First-principles data

Crystal, Space group, Case, Theory, Remark, Formation energy [eV]
Mo2CoAl, F-43m, "neutral Mo vacancy (next to 4 Co and 4 Mo), 32-atom cell, from the pure elements", PBEsol, doubtful: it includes the strain energy of another functional's geometry, 2.5
rock-salt TiC, Fm-3m, "V_C^0, in the titanium-rich limit, using a cell of 32 atoms", PBE, doubtful: it includes the strain energy of another functional's geometry, -1.0
Bi1 K1 S2, R-3m, "V_Bi^0, supercell size: 28 atoms, reference: pure elements", r²SCAN+D4, -, 4.9
Mg4CdSe5, Cm, "neutral Mg vacancy (site 3 of 4), 30-atom cell, from the pure elements", PBE, -, 5.1
wurtzite ZnO, -, "H_i^0, in the oxygen-rich limit, using a cell of 36 atoms", LDA, doubtful: it includes the strain energy of another functional's geometry, 0.6
ZrTiNbN3, Imm2, "neutral Zr-on-Ti antisite, 30-atom cell, from the pure elements", PW91, doubtful: it includes the strain energy of another functional's geometry, 0.3
perovskite LaScO3, -, "La_Sc^0, supercell size: 40 atoms, reference: pure elements", PBEsol, -, 2.5
Rh3 Si2, P-3m1, "He_i^0, biaxially strained by -1% in the (0001) plane, supercell of 30 atoms, silicon-rich", SevenNet-0 (machine-learned potential), -, 0.5
Y4SeSTe4, Imm2, "neutral Se-on-Te antisite (5-fold site), 30-atom cell, from the pure elements", SevenNet-0 (machine-learned potential), -, -0.4
filled skutterudite LaOs4As12, -, "V_Os^0, supercell size: 34 atoms, reference: pure elements", optB88-vdW, doubtful: it includes the strain energy of another functional's geometry, 1.9
Al1 Cu2 Ga1 O4, C2/m, "V_Al^0, 32-atom supercell at +2.4% equibiaxial strain parallel to (10-10), pure elements as reservoirs", SevenNet-0+D3(BJ) (machine-learned potential), -, 9.4
TaSiC2, P63mc, "neutral F interstitial, 32-atom cell, from the pure elements", PBEsol, -, -1.9
WC-type TaN, -, "V_Ta^0, in the nitrogen-rich limit, using a cell of 36 atoms", PET-OMat-S (machine-learned potential), -, -0.1
L12 TaCo3, Pm-3m, "neutral Ta vacancy, 32-atom cell, Co-rich", PBEsol, -, 3.7
Al1 Cs1 O2, Fd-3m, "V_O^0, supercell size: 32 atoms, reference: pure elements", PBEsol, doubtful: it includes the strain energy of another functional's geometry, 6.3
Cr1 Mo1 Te4, P-6m2, "V_Te^0 (next to 3 Cr), supercell size: 24 atoms, reference: pure elements", r2SCAN, doubtful: it includes the strain energy of another functional's geometry, 0.2
Cu1 Ir1, R-3m, "V_Ir^0, in the copper-rich limit, using a cell of 32 atoms", r2SCAN, -, 1.8
Mo3 N4 W1, P-6m2, "H_i^0, supercell size: 32 atoms, reference: pure elements", PET-OMat-S (machine-learned potential), -, 1.7
B27 TiSi, -, "V_Ti^0, in the silicon-rich limit, using a cell of 32 atoms", PET-OMAD-S (machine-learned potential), -, 1.5
Ir1 Si4 Ti3, Pm, "V_Ti^0 (site 1 of 3), supercell size: 32 atoms, reference: pure elements", PET-OMAD-S (machine-learned potential), -, 2.2
PtAgCu3, R3m, "neutral Pt vacancy, 35-atom cell, from the pure elements", PET-OMAD-S (machine-learned potential), -, 1.6
Mo1 Te4 W1, P21/m, "V_W^0, supercell size: 24 atoms, reference: pure elements", r2SCAN, doubtful: it includes the strain energy of another functional's geometry, 1.7
Si3 Sn1, R3, "V_Sn^0 (site 3 of 3), in the silicon-rich limit, using a cell of 24 atoms", LAK, doubtful: it includes the strain energy of another functional's geometry, 3.7
Cd1 Hg1 Se2, P1, "V_Se^0 (site 6 of 6), supercell size: 24 atoms, reference: pure elements", PBE, doubtful: it includes the strain energy of another functional's geometry, 1.5
As1 Nb1 P1 Ta1, Imm2, "As_P^0, supercell size: 36 atoms, reference: pure elements", PBE, doubtful: it includes the strain energy of another functional's geometry, 1.0
C1 N2 V3, P-3m1, "v_V^0 (next to 6 N), supercell size: 24 atoms, reference: pure elements", PBE, -, 1.6
Al1 As3 Ga2, Cm, "V_Al^0, supercell size: 30 atoms, reference: pure elements", SevenNet-l3i5+D3(BJ) (machine-learned potential), -, 2.4
wurtzite CdTe, P63mc, "neutral Cu interstitial, 36-atom cell, Te-rich", PBEsol, doubtful, 1.7
PbFCl-type BaFCl, -, "V_Cl^0, supercell size: 24 atoms, reference: pure elements", SevenNet-l3i5 (machine-learned potential), -, 3.3
Sb2Se2Te, -, "neutral Sb vacancy (next to 3 Se and 3 Te) in a sheet, under +1.5% of biaxial strain in its plane, 35-atom cell, from the pure elements", PET-MAD-S 1.6 (machine-learned potential), -, 1.2
ScTaB4, Pmmm, "neutral H interstitial, 24-atom cell, from the pure elements", PBEsol, -, 1.3
As3 In4 P1, Cmm2, "V_P^0, supercell size: 32 atoms, reference: pure elements", PET-OMAD-S (machine-learned potential), -, 2.2